DFT results

Formula & Space group & Case & Method & Result \\
\hline
ZnAg$_3$ & P6$_3$/mmc & (0001) facet, film 11.6 angstroms in thickness & r²SCAN & average nearest-neighbor distance ⟨d$_{NN}$⟩ 2.834 Å; slab thickness between the outermost nuclei 9.440 Å; minimum atomic pair distance r$_{min}$ 2.820 Å \\
indium arsenide (InAs) & - & film with its surfaces parallel to the (001) planes, roughly 14 angstroms thick & MS2 & work function Φ 4.66 eV \\
AlBN$_2$ & P3m1 & (11$\bar{2}$0) facet, film 8.6 angstroms in thickness & r²SCAN & theoretical lowest direct band-gap energy E$_{dir}$ 3.198 eV \\
wurtzite gallium nitride & P6$_3$mc & (10$\bar{1}$0) facet, film 11.0 angstroms in thickness & Tersoff (force field) & γ$_{surf}$ 1.83 J m-2 \\